Crystal & Space group & Theory & ΔH_f [eV per atom] \\
\hline
NaYS₂ & R-3m, No. 166 & hybrid DFT (HSE06) & -2.06 \\